Computed values

Task: estimate the r²SCAN+rVV10 result for the reaction S-S + H2O → S-OH + H-S of one molecule with one S-S bond in amorphous GeS2 (at one 2.06 Å bond picked as typical, with the attacked S bonded to 1 S and 1 Ge, and the leaving S to 1 S and 1 Ge at an angle of 102° to the bond, before the molecule comes) (remark: a learned potential made the glass).
Answer: QTAIM charge of the attacked S center -0.32 e and atoms-in-molecules (AIM) net charge of the leaving sulfur -0.32 e